RPBE at r2SCAN's lattice run on diamond cubic Si in Fd-3m, C on Si's site next to interstitial F, charge +1, C1 but nearly Cs symmetry, local vibrational mode: the 3rd highest of 4, mainly a stretch of Si-F finished: ω_harm (64-site cell, 1 k-point) = 541 cm^-1
rev-vdW-DF2 run on low-cristobalite SiO2(101) (single-silanol coverage: 4.9 nm⁻²), band of the umbrella of CH3 bonded to Si (2 modes per cell) at the reacting site after the step O-H* + SiMe3Cl → O-SiMe2Cl* + CH4, lateral cell size 1.6 nm² (remark: such values missed their lab check in r2SCAN+rVV10; the product may have lower forms) finished: intensity-weighted band center in the harmonic approximation = 1251 cm^-1
rev-vdW-DF2 run on hydroxylated m-HfO2(001) surface at a bridging OH coverage of 7.6 nm⁻², band of the O-H stretch of OH bonded to two Hf (one mode per cell) at the reacting site before the step O-H* + SiMe3(NMe2) → O-SiMe3* + HNMe2, lateral cell size 1.1 nm² (remark: such values missed their lab check in r2SCAN+rVV10) finished: ω_harm = 3699 cm^-1
r²SCAN run on alpha-Al2O3 in R-3c, Ga on Al's site next to interstitial H, charge -1, C3 symmetry, local vibrational mode: the highest of 2, mainly a stretch of Ga-H (remark: rough, as the stretch pulls hard on its neighbours) finished: harmonic vibrational wavenumber = 2197 cm^-1, ω_harm (defect H → D) = 1570 cm^-1
GGA-PBEsol run on Ge(100)-(2×1), with one H on each dimer atom, band of the rock of CH3 bonded to N (the 2nd highest in wavenumber of 3 such; one mode per cell) at the reacting site after the step Ge-H* + SiMe3(NMe2) → Ge-NMe2* + SiHMe3, 1.3 nm² cell (remark: the product may have lower forms) finished: ω_harm = 1097 cm^-1
PBEsol at r2SCAN's lattice run on 4H-SiC in P63mc, interstitial B, 4H polytype, charge +1, C3v symmetry, local vibrational mode: the highest of 2, mostly of atoms other than the defect's B, 2-fold degenerate, in a phonon gap (remark: its lab check passed, but had no case like this) finished: harmonic vibrational wavenumber = 696 cm^-1
RPBE at r2SCAN's lattice run on β-trisilicon tetranitride, defect pair of Ti on the Si site and B on the Si site, charge -1, Cs symmetry, local vibrational mode: the 2nd highest of 3, in a phonon gap (remark: its lab check passed, but had no case like this) finished: harmonic vibrational wavenumber = 822 cm^-1
rev-vdW-DF2 run on In2O3(111) (bixbyite, hydroxylated, 3.4 bridging OH/nm²), band of the antisymmetric Hf-Cl stretch of Cl bonded to Hf (mixed with the skeletal bend at In bonded to six O; the higher in wavenumber of 2 such; one mode per cell) at the reacting site after the step O-H* + HfCl4 → O-HfCl3* + HCl, lateral cell size 1.8 nm² (remark: such values missed their lab check in r2SCAN+rVV10; noisy force constants; the product may have lower forms; less sure, as it couples to atoms that were held) finished: ω_harm = 360 cm^-1